Computed values

Formula, Space group, System, Method, Result
AuGaSe2, "P42/m, tetragonal", "(1 0 1)-oriented surface, 13.2 Å thick film", HSE06, specific surface energy 0.23 J/m^2
AgZnPS4, "I-4, tetragonal", "Si dopant on a P site, 1-in-5 replacement", r2SCAN, lattice parameter a 5.806 angstrom; c 9.212 angstrom; mean dopant-site bond length (CN = 4) 2.124 angstrom; change in average atomic volume 0.085 %